Computed values

Q: What does r²SCAN+rVV10 give for monoclinic P21/c HfO$_{2}$ with 3.12% cation-site Ca doping and 1.56% of O sites vacant for charge compensation (+2% biaxial strain relative to the polar phase's (111) plane, lowest-energy orientation for this phase, one Hf$_{31}$CaO$_{63}$ SQS cell) (remark: not checked against measurements)?
A: The calculated band gap (counting any defect levels) is 4.09 eV.

Task: estimate the HSE06 on r²SCAN+rVV10 geometries result for rock salt AlN with Ga on 33.3% of the cation sites (stress-free, one quasi-random Al32Ga16N48 cell) (remark: this method missed its lab check).
Answer: calculated band gap (counting any defect levels) 4.13 eV

Q: What does HSE06 on r²SCAN+rVV10 geometries give for wurtzite Al$_{0.75}$Sc$_{0.25}$N containing 8.33 at.% boron relative to total cations ((0001) film biaxially strained by +3%, one Al$_{32}$Sc$_{12}$B$_{4}$N$_{48}$ SQS, P reversal in 48 f.u., lowest path found, path unconstrained)?
A: The calculated band gap (at the transition state) is 3.60 eV.

Q: What does HSE06 on r²SCAN+rVV10 geometries give for zinc blende GaN with Zn on 16.7% of the cation sites and Hf on 16.7% of the cation sites (stress-free, one quasi-random Ga32Zn8Hf8N48 cell) (remark: this method missed its lab check)?
A: The calculated band gap (counting any defect levels) is 2.80 eV.

Q: What does DD-PBE0 on r²SCAN+rVV10 geometries give for the perovskite polymorph of KNbO$_{3}$ ((001) epilayer, biaxial strain -1%, SG Cm) (remark: not checked against measurements; functionals give different space groups)?
A: The calculated band gap is 3.35 eV.

Task: estimate the DFT-PBEsol result for wurtzite Ga0.75Sc0.25N with Y on 2.08% of the cation sites (stress-free, one quasi-random Ga35Sc12YN48 cell) (remark: the same calculation in HSE06 missed its lab check).
Answer: calculated band gap (counting any defect levels) 2.36 eV

Task: estimate the HSE06 on r²SCAN+rVV10 geometries result for ZrO$_{2}$ in the tetragonal P42/nmc structure with Nd replacing 18.8% of the cations, charge-balanced by vacancies on 4.69% of the O sites (σ = 0, single SQS configuration, Zr$_{26}$Nd$_{6}$O$_{61}$) (remark: not checked against measurements; the tetragonal cell is distorted, and is tetragonal only on average; nearer to cubic than to tetragonal; 4f levels left out).
Answer: calculated band gap (counting any defect levels) 5.26 eV

Q: What does HSE06 on r²SCAN+rVV10 geometries give for polar o-HfO$_{2}$ with 12.5% of the cations replaced by Nd and 3.12% of the O sites left vacant as compensation (zero stress, single Hf$_{28}$Nd$_{4}$O$_{62}$ SQS, lowest-energy unconstrained switching path found, 32 f.u. reversed) (remark: the polar phase is strongly distorted; 4f levels left out)?
A: The calculated band gap (at the transition state) is 5.34 eV.

Task: estimate the HSE06 on r²SCAN+rVV10 geometries result for rutile TiO$_{2}$ with 1 In_Ti and 1 Li_i per 8-f.u. cell (most favorable arrangement found, P1 symmetry, no external stress) (remark: not checked against measurements).
Answer: calculated band gap 3.80 eV

Task: estimate the HSE06 on r²SCAN+rVV10 geometries result for GaN, layered hexagonal, buckling suppressed by constraint, Er dopant on 25% of cation sites (σ = 0, single SQS configuration, Ga$_{36}$Er$_{12}$N$_{48}$) (remark: this method missed its lab check; 4f levels left out).
Answer: calculated band gap (counting any defect levels) 2.23 eV

Q: What does HSE06 on r²SCAN+rVV10 geometries give for oxygen-deficient ZrO$_{2}$ in the antipolar Pbca phase, with 4.69% of oxygen sites empty and no charge compensation (fully relaxed Zr$_{32}$O$_{61}$ supercell) (remark: not checked against measurements)?
A: The calculated band gap (counting any defect levels) is 1.88 eV.

Task: estimate the HSE06 on r²SCAN+rVV10 geometries result for P42/nmc-phase Hf$_{0.75}$Zr$_{0.25}$O$_{2}$ with 4.69% O-site vacancies left uncompensated (σ = 0, single SQS configuration, Hf$_{24}$Zr$_{8}$O$_{61}$) (remark: not checked against measurements).
Answer: calculated band gap (counting any defect levels) 1.63 eV

Q: What does r²SCAN+rVV10 give for polar o-HfO$_{2}$ with 3.12% of the cations replaced by Ba and 1.56% of the O sites left vacant as compensation (σ = 0, single SQS configuration, Hf$_{31}$BaO$_{63}$) (remark: not checked against measurements)?
A: The calculated band gap (counting any defect levels) is 4.49 eV.

Q: What does DFT (LDA) give for the tetragonal (P42/nmc) phase of ZrO$_{2}$ with cation-site La on 6.25% of cation sites and anion-site F on 3.12% of anion sites (σ = 0, single SQS configuration, Zr$_{30}$La$_{2}$O$_{62}$F$_{2}$) (remark: not checked against measurements)?
A: The calculated band gap (counting any defect levels) is 3.97 eV.

Q: What does HSE06 on r²SCAN+rVV10 geometries give for polar orthorhombic (Pca21) HfO2 with Sn on 3.12% of the cation sites and uncompensated vacancies on 1.56% of the O sites (stress-free, one quasi-random Hf31SnO63 cell, uniform polarization reversal with the polar and spacer layers swapping roles) (remark: another path to the same state is lower)?
A: The calculated band gap (at the transition state) is 4.20 eV.

Q: What does DD-PBE0 on r²SCAN+rVV10 geometries give for rutile TiO2 with 1 Ge for Ti in 8 formula units ((001) film at +2% biaxial strain, space group P-1) (remark: not checked against measurements)?
A: The calculated band gap is 3.22 eV.

Task: estimate the DFT-r2SCAN result for Hf$_{0.5}$Zr$_{0.5}$O$_{2}$ in the tetragonal P42/nmc structure with Sr replacing 6.25% of the cations, charge-balanced by vacancies on 3.12% of the O sites (0% biaxial strain relative to the polar phase's (111) plane, lowest-energy orientation for this phase, one Hf$_{15}$Zr$_{15}$Sr$_{2}$O$_{62}$ SQS cell) (remark: not checked against measurements; the tetragonal cell is distorted, and is tetragonal only on average).
Answer: calculated band gap (counting any defect levels) 4.45 eV

Task: estimate the DFT-r2SCAN result for tetragonal (P42/nmc) ZrO2 with Ti on 6.25% of the cation sites (clamped to the polar phase's (111) plane at -1% biaxial strain, in its own lowest orientation, one quasi-random Zr30Ti2O64 cell) (remark: not checked against measurements).
Answer: calculated band gap (counting any defect levels) 3.85 eV

Task: estimate the HSE06 on r²SCAN+rVV10 geometries result for ZrO$_{2}$ (polar orthorhombic, No. 29) doped with Lu and Ta on 12.5% and 12.5% of the cation sites respectively (0 GPa, one Zr$_{24}$Lu$_{4}$Ta$_{4}$O$_{64}$ quasirandom supercell, spatially uniform +P to −P switching, tetragonal pathway).
Answer: calculated band gap (at the transition state) 5.31 eV

Q: What does DD-PBE0 on r²SCAN+rVV10 geometries give for the 4-formula-unit perovskite SrTiO$_{3}$ cell containing 1 In and 1 Nb in place of Ti atoms (most favorable arrangement found, P1 symmetry, no external stress) (remark: not checked against measurements)?
A: The calculated band gap is 4.10 eV.

Q: What does HSE06 on r²SCAN+rVV10 geometries give for H-WSTe on WSe$_{2}$ (bilayer, AbA BaB, S-W-Te bottom to top) (stacking written from the bottom layer up, anion sites capitalized, lattice mismatch fully accommodated by strain) (remark: not checked against measurements)?
A: The calculated band gap is 1.08 eV.

Q: What does HSE06 on r²SCAN+rVV10 geometries give for wurtzite AlN containing 25 at.% scandium relative to total cations ((0001)-oriented film at +3% epitaxial strain, biaxial, one Al$_{36}$Sc$_{12}$N$_{48}$ special quasirandom structure, uniform switching through the hexagonal layered (h-BN-type) phase)?
A: The calculated band gap (at the transition state) is 2.91 eV.

Task: estimate the HSE06 on r²SCAN+rVV10 geometries result for the tetragonal polymorph of HfO$_{2}$ (P42/nmc) with 6.25% of its cation sites taken by Sc and 6.25% by Ta (σ = 0, single SQS configuration, Hf$_{28}$Sc$_{2}$Ta$_{2}$O$_{64}$) (remark: not checked against measurements).
Answer: calculated band gap (counting any defect levels) 5.58 eV

Task: estimate the HSE06 on r²SCAN+rVV10 geometries result for Ga$_{0.75}$Sc$_{0.25}$N, layered hexagonal, buckling suppressed by constraint, La dopant on 8.33% of cation sites (σ = 0, single SQS configuration, Ga$_{32}$Sc$_{12}$La$_{4}$N$_{48}$) (remark: this method missed its lab check).
Answer: calculated band gap (counting any defect levels) 2.40 eV